First-principles data

Mg2EuAs2 (space group P-3m1), -1% biaxial strain in the (0001) plane; HSE06 hybrid DFT; max. atomic spin moment ms: 6.967 Bohr magnetons; E(ε) − E(0): 1.936 meV per atom; half-trace of the in-plane stress tensor (compression negative): -1.278 GPa
InPbCrF6 (space group P3); DFT-LDA; max. atomic spin moment ms: 2.697 Bohr magnetons
rhombohedral Mg2Mn5Se2Te5 (space group R3m, no. 160); r2SCAN meta-GGA (remark: not the ground state); max. atomic spin moment ms: 4.624 Bohr magnetons
orthorhombic manganese(II) telluride (MnTe) (space group Cmc21, no. 36), +1.6% uniaxial strain along [100]; PBEsol+SOC; max. atomic spin moment ms: 4.030 Bohr magnetons; maximum absolute local orbital moment: 0.036 Bohr magnetons; vs observed: unstrained MnTe (NiAs type, P63/mmc): ordered moment 5 μB (for Mn)
CoPt3O6 (space group Cmmm), at 8 GPa; LDA+U (remark: not the ground state); max. atomic spin moment ms: 2.690 Bohr magnetons
trigonal BeMn3Te4 (space group P3m1, no. 156); MGGAC (remark: not the ground state); max. atomic spin moment ms: 4.526 Bohr magnetons
rhombohedral La6IrO12 (space group R-3, no. 148); HSE06 hybrid DFT; max. atomic spin moment ms: 1.309 Bohr magnetons
Cu2MnZrS4 (space group Fmm2); PBEsol+SOC; max. atomic spin moment ms: 3.958 Bohr magnetons; maximum absolute local orbital moment: 0.004 Bohr magnetons
tetragonal KCoO2 (space group P4/nmm, no. 129), +2% biaxial strain in the (001) plane, other dimensions held; DFT-LDA (remark: not the ground state); max. atomic spin moment ms: 2.827 Bohr magnetons
cubic TiMnRhGe (space group F-43m, no. 216), on the lattice of TiMnRhSn; PBEsol+SOC; max. atomic spin moment ms: 0.000 Bohr magnetons
tetragonal Cu2MnSiSe4 (space group I-42m, no. 121), on the lattice of Cu2CdSiSe4; HSE06 hybrid DFT; max. atomic spin moment ms: 4.592 Bohr magnetons
trigonal NaFeO6Br (space group P312, no. 149), on the lattice of NaFeO6I; GGA-PBEsol; max. atomic spin moment ms: 1.790 Bohr magnetons
CaMnCr4Se8 (space group F-43m), +1% uniaxial strain along [111], other dimensions held; r2SCAN+rVV10; max. atomic spin moment ms: 4.484 Bohr magnetons
MgVI4 (space group R-3m); r2SCAN+SOC; max. atomic spin moment ms: 2.689 Bohr magnetons; maximum absolute local orbital moment: 0.012 Bohr magnetons
cubic ZnRh2 (space group Fd-3m, no. 227), on the lattice of MgRh2; GGA-PBEsol; max. atomic spin moment ms: 0.000 Bohr magnetons
rhombohedral La2InFeO6 (space group R-3, no. 148); HISS (remark: not the ground state); max. atomic spin moment ms: 4.229 Bohr magnetons
tetragonal NaTbO2 (space group I41/amd, no. 141), +1% biaxial strain in the (001) plane; HISS; max. atomic spin moment ms: 5.906 Bohr magnetons; E(ε) − E(0): 2.088 meV per atom; half-trace of the in-plane stress tensor (compression negative): 2.384 GPa
A15 V3Ga (space group Pm-3n), on the lattice of V3Al; r2SCAN meta-GGA (remark: doubtful); max. atomic spin moment ms: 0.441 Bohr magnetons
tetragonal K2FeGeTe4 (space group I-42m, no. 121); WC; max. atomic spin moment ms: 3.145 Bohr magnetons
orthorhombic ErWO4 (space group Cmmm, no. 65); HSE06 hybrid DFT; max. atomic spin moment ms: 2.959 Bohr magnetons
Li2MnSnSe4 (space group I-4), +3% biaxial strain in the (001) plane; SCAN; max. atomic spin moment ms: 4.399 Bohr magnetons
orthorhombic Cu2SnSiO6 (space group Pmm2, no. 25), +2.25% shear strain between [100] and [010]; HSE06 hybrid DFT (remark: not the ground state); max. atomic spin moment ms: 0.773 Bohr magnetons; E(ε) − E(0): 0.357 meV per atom; shearing stress (τ): 0.383 GPa
tetragonal Sc3TiIn4 (space group I4/mmm, no. 139), on the lattice of LuSc3In4; r2SCAN meta-GGA (remark: doubtful: two programs disagree under PBEsol); max. atomic spin moment ms: 1.412 Bohr magnetons
MnAl2Te4 (space group I-42m); r2SCAN+rVV10; max. atomic spin moment ms: 4.468 Bohr magnetons